formula & symmetry & theory & remark & result \\
\hline
Al3Ag2 & P1, No. 1 & r2SCAN & - & interband contribution to ε2 at 3 eV 11; interband contribution to ε2 at 5 eV 3.0 \\
CaIn2F8 & C2/m & r2SCAN + SOC & - & energy separation of the spin-split valence bands 0.00 meV; spin-splitting parameter α of the valence band 0.00 eV Å; energy separation of the spin-split conduction bands 0.00 meV; conduction-band spin-splitting coefficient α 0.00 eV Å \\
Fr8Br4Cl3 & C2/m, No. 12 & r2SCAN+rVV10 & - & mean net atomic charge of Fr from Bader analysis 0.79 e; mean net atomic charge of Br from Bader analysis -0.85 e; mean net atomic charge of Cl from Bader analysis -0.88 e \\
Ca2B5O9Cl·H2O & Cc & r2SCAN & - & 1s orbital population per H atom (occupied states) 0.4; occupied H 1s band centre relative to the VBM -7.11 eV; 2p orbital population per B atom (occupied states) 1.1; occupied B 2p band centre relative to the VBM -5.09 eV; 2p orbital population per O atom (occupied states) 5.0; occupied O 2p band centre relative to the VBM -3.07 eV \\
Li4V3(CO3)6 & P-1 & r2SCAN+U & - & average Bader volume of Li 3.2 Å3; average Bader volume of V 8.7 Å3; average Bader volume of C 2.8 Å3; average Bader volume of O 13.8 Å3 \\
BaTi2O5 & C2/m & r2SCAN & - & average Bader volume of Ba 21.8 Å3; average Bader volume of Ti 7.1 Å3; average Bader volume of O 13.2 Å3 \\
MgBF5 & C2/c, No. 15 & r2SCAN & - & elastic stiffness C46 -2.0 GPa \\
Zn5PdRh4 & P4/mmm, No. 123 & r2SCAN & - & shear modulus 80.3 GPa; E 211 GPa; Poisson's ratio σ 0.31; density 10.5 g/cm^3; K 188 GPa; Ranganathan–Ostoja-Starzewski anisotropy index 0.63 \\
ScZn2In & P4/mmm & r2SCAN & metallic, and in good metals electrons carry most of the heat & Pugh's ratio B/G 1.70; compressional wave velocity 4.64 km/s; S-wave velocity VS 2.67 km/s; mean acoustic wave velocity 2.96 km/s; TD 335 K; κL,min 0.80 W m-1 K-1 \\
Co4Sr3Ge4 & I-43m, No. 217 & r2SCAN & - & average Bader volume of Sr 18.3 Å3; average Bader volume of Co 15.0 Å3; average Bader volume of Ge 23.9 Å3 \\
GaPtCuO4 & Imma, No. 74 & r2SCAN & - & splitting of the top two valence bands 0.00 eV \\
Co3MnTa2 & R-3m, No. 166 & r2SCAN & - & CIELAB lightness L* 82; a* 1; CIE b* 3; CIE 1976 a,b chroma 3 \\